Compound & Space group & Case & Functional & Remark & Electron work function [eV] \\
\hline
Co1 Nb1 P1(010) surface & Pnma, No. 62 & slab thickness = 3.6 Å & HISS & - & 4.55 \\
Hf1 P2 Sc1(110) surface & I41/amd, No. 141 & slab thickness = 7.4 Å & LDA & - & 4.01 \\
Hf2Ti2VSe10 & C2/m & sheet, 2 layers & HSE06+D3(BJ) & doubtful: this k-mesh is coarse for a metal & 5.99 \\
rhombohedral nickel subselenide(0001) surface & R32, No. 155 & slab thickness = 4.7 Å & GGA-PBEsol & - & 5.20 \\
Ir1 Rh1 Ta1(10-10) surface & P63/mmc, No. 194 & slab thickness = 3.8 Å & GGA-PBEsol & - & 4.27 \\
In3 Mg1 Y4(100) surface & I4/mmm, No. 139 & slab thickness = 13.1 Å & HSE & - & 3.77 \\
La6 Rh1 Sn2(10-10) surface & P-62m, No. 189 & slab thickness = 22.0 Å & r²SCAN & - & 2.47 \\
full-Heusler TiFe2Si(110) surface & - & slab thickness = 6.0 Å & r²SCAN & doubtful & 4.43 \\
Fe2 Ni5 Pt2 & - & (100)-oriented film, ca. 12 Å thick, in the ordered crystal's own setting & BEEF-vdW & - & 5.14 \\
Bi1 In1 Sn1 & - & (100)-oriented film, roughly 9 Å in thickness, outermost In sites occupied by Au & vdW-DF & - & 4.15 \\
TiSi2-type RuAl2(010) surface & - & slab thickness = 8.0 Å & HSE & doubtful & 4.92 \\
Fe3Co2Pt4Ni & Pmm2 & (110) surface, 4.3 Å film & HSE & - & 4.73 \\